First-principles data

| Compound | Symmetry | Case | Theory | Remark | Result | measured |
|---|---|---|---|---|---|---|
| NbHfCN | P4/mmm | (110)-oriented surface, t_film = 9.0 Å | DFT (PBE) | - | DOS near EF (about ±0.2 eV) 0.479 states/eV per atom | - |
| LaRbS2 | R-3m | (11-20)-oriented surface, t_film = 8.5 Å | hybrid DFT (HSE06) | - | calculated lowest direct bandgap 3.476 eV | - |
| CuPt-ordered InGaP2 | R3m | (11-20) surface, 4.0 Å film | DFT (r2SCAN) | - | EA 3.62 eV | - |
| iron | Fm-3m | (001)-oriented surface, t_film = 13.6 Å | DFT (PBE) | doubtful: it includes the strain energy of another functional's geometry | surface energy per unit area 3.68 J m-2 | Fe (Im-3m): mean surface energy = 2.1 J/m² (generally measured just below the melting point) |
| AlGaIn2N4 | I-4 | lead on the indium site (site 1 of 2), 1 of 8 replaced | RPBE | doubtful | total spin moment per cell 0.108 Bohr magnetons; largest atomic spin magnetic moment 0.016 Bohr magnetons | - |
| iron(II) sulfide | - | lithium on the iron site in a sheet, x_Li = 12.5% | DFT (LDA) | - | work function Φ 4.93 eV | - |
| Ba2OI2 | Ibam | neutral Li interstitial, 30-atom cell, from the pure elements | MACE-MPA-0 (machine-learned potential) | - | defect formation enthalpy ΔHf 0.92 eV | - |
| monoclinic cobalt monogermanide | C2/m | - | DFT (PBEsol) | - | minimum atomic pair distance r_min 2.348 Å | - |
| AlGaB4N6 | Cm | lead on the aluminum site, 1 of 6 replaced | DFT (PBE) | - | substitution energy 9.94 eV | - |
| rutile vanadium dioxide | P42/mnm | (100)-oriented surface, t_film = 4.5 Å | DFT (PBEsol) | - | work function Φ 5.39 eV | VO2 (P21/c): work function = 4.81 eV |
| lithium aluminum disulfide | R3m | (11-20)-oriented surface, t_film = 11.3 Å | PBE+D3 | - | EA 3.71 eV | - |
| TiHfSSe3 | P3m1 | neutral missing sulfur atom, 24-site supercell, all Δμ = 0 relative to the elemental phases | PET-MAD-S 1.6 (machine-learned potential) | doubtful: it includes the strain energy of another functional's geometry | defect formation enthalpy ΔHf 2.86 eV | - |